Computed values

We ran PBEsol ΔSCF on r2SCAN+rVV10 geometries on a surface Ni atom (bonded to 4 Si, and to Cl of the adsorbate; 0.2 Å above the adsorbate-free surface's top heavy atom; one of 2 alike) beside intact adsorbed SOCl2 on pristine (010) facet of Pnma NiSi (smallest lattice constant b) (surface concentration Γ = 0.89 nm⁻²) (remark: its lab check passed, but had no case like this; the thin slab distorts; the surface is metastable, as it has a lower form; at best metastable, as a reacted form is lower) and found that its Ni 2p3/2 relative binding energy (substrate line set to zero) is -0.78 eV.